DFT results

Calculations on a gold-on-platinum substitution (Au(Pt)) (site 2 of 4) in Hf2 Pt9 Zn1 (space group P4/mmm) (1 in 18) with OFR2 (remark: doubtful: it includes the strain energy of another functional's geometry) yield a substitution energy of 0.72 eV.
Calculations on Zr substituting for Nb in Ti3Nb2Ru5 (space group P-1) (1 in 6) with GGA-PBEsol yield a substitution energy of -0.71 eV.
With HSE, we obtain for a gallium-on-niobium substitution (Ga(Nb)) in Nb1 S1 (space group P3m1) (1 in 18) a substitution energy of 2.38 eV.
With r²SCAN+rVV10, we obtain for an arsenic-on-oxygen substitution (As(O)) (site 2 of 2) in jimboite (Mn3B2O6) (1 in 24) (remark: not the ground state; doubtful: it includes the strain energy of another functional's geometry) a substitution energy of 6.18 eV.
With GGA-PBEsol, we obtain for Mg substituting for Ti (10-fold site) in Ti3Cu4 (space group I4/mmm) (1 in 15) a substitution energy of 0.28 eV.
With r²SCAN, we obtain for an indium-on-tin substitution (In(Sn)) in P1 Pd5 Sn1 (space group P4/mmm) (1 in 4) a substitution energy of -0.42 eV.
With optPBE-vdW, we obtain for a magnesium-on-titanium substitution (Mg(Ti)) (next to 1 Ti, 12 V and 3 Zr) in Ti3 V8 Zr1 (space group P3m1) (1 in 9) (remark: doubtful: it includes the strain energy of another functional's geometry) a substitution energy of 0.68 eV.
Calculations on Mn substituting for Bi in Mg4Ag5Bi (space group P4/mmm) (1 in 4) with GGA-PBEsol yield a substitution energy of 0.68 eV.